We ran harmonic transition-state theory on r2SCAN+rVV10//rev-vdW-DF2 on the reaction Ru(C6H6)(chd)* → Ru(cyclo[CCHCHCHCHCH])(chd)* + H* on Al-terminated RuAl(100) precovered with 16.1 H per nm² (1.61 nm² cell, chd: 1,3-cyclohexadiene) (remark: the same calculation in rev-vdW-DF2 missed its lab check on clean surfaces' barriers; the barrier may be too high, as the path starts above the reactants' lowest state; any barrier to entering the layer is left out; may be too fast, as any rise to the separated fragments isn't counted) and found that its log₁₀ of the reaction probability per gas-surface collision at 300 °C, without blocking by the layer is -4.2.

We ran harmonic transition-state theory on rev-vdW-DF2 on SiH(CH3)3* → Si(CH3)3* + H* on Mo(110) precovered with 5.3 I/nm² (slab area 1.12 × 10⁻¹⁴ cm² per cell) (remark: this method missed its lab check on clean surfaces' barriers; any barrier to entering the layer is left out; may be too fast, as any rise to the separated fragments isn't counted) and found that its log₁₀ of the reaction probability per gas-surface collision at 300 °C, without blocking by the layer is -7.4.

When HCOOH(ads) → CHOH(ads) + O(ads) on Ru(10-15) with 2.2 nm⁻² of preadsorbed trimethylenemethane (1.35 nm² cell, tmm: trimethylenemethane) is calculated with harmonic transition-state theory on r2SCAN+rVV10//rev-vdW-DF2 (remark: the same calculation in rev-vdW-DF2 missed its lab check on clean surfaces' barriers; the layer has a lower arrangement that the search missed; counts from the reactant's rearranged layer; the search may have missed a lower arrangement of the layer; any barrier to entering the layer is left out), the log₁₀ of the reaction probability per gas-surface collision at 300 °C, without blocking by the layer is 0.0.

We ran harmonic transition-state theory on RPBE//rev-vdW-DF2 on the reaction Si2H6* → SiH3SiH2* + H* on Si-terminated NbSi2(10-12) precovered with 7.8 CH3O per nm² (1.53 nm² cell) (remark: the surface itself rearranges; the barrier may be far too high, as the top wasn't joined to the reactant; no saddle, as the path falls straight to the products) and found that its log₁₀ of the reaction probability per gas-surface collision at 300 °C, without blocking by the layer is -24.7.

When the reaction Sc(N(CH3)2)3* → Sc(CH3NCH2)(N(CH3)2)2* + H* on Al/Sc-terminated Al3Sc(111) precovered with 10.3 H per nm² (slab area 2.03 × 10⁻¹⁴ cm² per cell) is calculated with harmonic transition-state theory on RPBE//rev-vdW-DF2 (remark: may be too fast, as any rise to the separated fragments isn't counted), the log₁₀ of the reaction probability per gas-surface collision at 300 °C, without blocking by the layer is -16.7.

We ran harmonic transition-state theory on RPBE//rev-vdW-DF2 on the reaction N2H4* → 2 NH2* on Ir(111) precovered with 1.9 hfac per nm² (1.61 nm² cell, hfac: hexafluoroacetylacetonate) (remark: the barrier may be too low, as DFT didn't follow the whole path; any barrier to entering the layer is left out) and found that its log₁₀ of the reaction probability per gas-surface collision at 300 °C, without blocking by the layer is -1.2.

We ran harmonic transition-state theory on r2SCAN+rVV10//rev-vdW-DF2 on the reaction Rh(EtCp)(cod)* → Rh(cyclo[C(CHCH3)CHCHCHCH])(cod)* + H* on Rh(211) (cod: 1,5-cyclooctadiene) (remark: the same calculation in rev-vdW-DF2 missed its lab check on barriers; the slab's lower magnetic state isn't used) and found that its reactive sticking coefficient at 300 °C (log10) is 0.0.

We ran harmonic transition-state theory on r2SCAN+rVV10//rev-vdW-DF2 on the reaction Co(tmeda)Cl2* → Co(tmeda)Cl* + Cl* on Si-terminated CoSi2(111) precovered with 8.1 H per nm² (1.49 nm² cell, tmeda: tetramethylethylenediamine) (remark: the same calculation in rev-vdW-DF2 missed its lab check on clean surfaces' barriers; the layer has a lower arrangement that the search missed; the barrier may be far too high, as the path may not begin at the reactant's lowest pose; the barrier may be far too high, as the top wasn't joined to the reactant; no saddle, as the path falls straight to the products; may be too fast, as any rise to the separated fragments isn't counted) and found that its log₁₀ of the reaction probability per gas-surface collision at 300 °C, without blocking by the layer is 0.0.

We ran harmonic transition-state theory on RPBE//rev-vdW-DF2 on the reaction Ti(N(CH3)2)2Cl2* → Ti(N(CH3)2)Cl2* + N(CH3)2* on Si-terminated C54-TiSi2(111) precovered with 3.7 N(CH3)2 per nm² (slab area 1.36 × 10⁻¹⁴ cm² per cell) (remark: the barrier may be too high, as the path starts above the reactants' lowest state; the layer rearranges into a higher form than its reference, and a lower one may exist; may be too fast, as any rise to the separated fragments isn't counted) and found that its log₁₀ of the reaction probability per gas-surface collision at 300 °C, without blocking by the layer is -53.3.

When the reaction Ni(CH2CHCH2)(Cp)* → Ni(Cp)* + CH2CHCH2* on Ni/Si-terminated NiSi(111) precovered with 2.6 H per nm² (slab area 1.16 × 10⁻¹⁴ cm² per cell) is calculated with harmonic transition-state theory on rev-vdW-DF2 (remark: this method missed its lab check on clean surfaces' barriers; the barrier may be too high, as the path starts above the reactants' lowest state; the layer rearranges into a higher form than its reference, and a lower one may exist; may be too fast, as any rise to the separated fragments isn't counted), the log₁₀ of the reaction probability per gas-surface collision at 300 °C, without blocking by the layer is -2.2.

We ran harmonic transition-state theory on optB88-vdW//rev-vdW-DF2 on the reaction Si3H8* → SiH3SiH2* + SiH3* on Ni-terminated δ-Ni2Si(100) (axes b < a < c) precovered with 2.9 CH2CHCH2 per nm² (slab area 1.05 × 10⁻¹⁴ cm² per cell) (remark: the same calculation in rev-vdW-DF2 missed its lab check on clean surfaces' barriers; the layer rearranges into a higher form than its reference, and a lower one may exist) and found that its log₁₀ of the reaction probability per gas-surface collision at 300 °C, without blocking by the layer is 0.0.

We ran harmonic transition-state theory on r2SCAN+rVV10//rev-vdW-DF2 on the reaction RuCl2(CO)3* → RuCl2(CO)2* + CO* on Ru/Si-terminated CsCl-type RuSi(110) precovered with 16.5 Ru per nm² (slab area 0.97 × 10⁻¹⁴ cm² per cell) (remark: the same calculation in rev-vdW-DF2 missed its lab check on clean surfaces' barriers; the surface itself rearranges; the program warned about an electronic state; may be too fast, as any rise to the separated fragments isn't counted) and found that its reactive sticking coefficient at 300 °C (log10) is 0.0.

We ran harmonic transition-state theory on rev-vdW-DF2 on the reaction CoCp2* → Co(cyclo[CCHCHCHCH])(Cp)* + H* on Co/Si-terminated CoSi(100) precovered with 1.9 (Cp) per nm² (1.56 nm² cell) (remark: this method missed its lab check on clean surfaces' barriers; any barrier to entering the layer is left out; may be too fast, as any rise to the separated fragments isn't counted) and found that its log₁₀ of the reaction probability per gas-surface collision at 300 °C, without blocking by the layer is 0.0.

When the reaction Ti(CH3)Cl3* → TiCl3* + CH3* on Al-terminated γ-TiAl(110) precovered with 3.7 CH3CH(CH2)CH3 per nm² (1.37 nm² cell) is calculated with harmonic transition-state theory on RPBE//rev-vdW-DF2 (remark: the saddle has no imaginary mode on a rigid slab; the layer rearranges into a higher form than its reference, and a lower one may exist; may include a further rebuilding of the surface; any barrier to entering the layer is left out; may be too fast, as any rise to the separated fragments isn't counted), the log₁₀ of the reaction probability per gas-surface collision at 300 °C, without blocking by the layer is -30.4.

When the MoF6* → MoF5* + F* step on Si-terminated Mo3Si(110) at a N(CH3)2 precoverage of 3.0 nm⁻² (slab area 1.35 × 10⁻¹⁴ cm² per cell) is calculated with harmonic transition-state theory on r2SCAN+rVV10//rev-vdW-DF2 (remark: the same calculation in rev-vdW-DF2 missed its lab check on clean surfaces' barriers; the layer rearranges into a higher form than its reference, and a lower one may exist; any barrier to entering the layer is left out; may be too fast, as any rise to the separated fragments isn't counted), the log₁₀ of the reaction probability per gas-surface collision at 300 °C, without blocking by the layer is 0.0.

When fluorine transfer to the surface (MoF6* → MoF5* + F*) on tetragonal MoSi2(112) with Si termination and an initial F adatom density of 14.5 nm⁻² (slab area 1.24 × 10⁻¹⁴ cm² per cell) is calculated with harmonic transition-state theory on r2SCAN+rVV10//rev-vdW-DF2 (remark: the same calculation in rev-vdW-DF2 missed its lab check on clean surfaces' barriers; the layer has a lower arrangement that the search missed; the surface itself rearranges; counts from the reactant's rearranged layer; the top may be too high, as its layer is in a higher form than the reactant's; may include a further rebuilding of the surface; any barrier to entering the layer is left out; no saddle was found on the path), the log₁₀ of the reaction probability per gas-surface collision at 300 °C, without blocking by the layer is 0.0.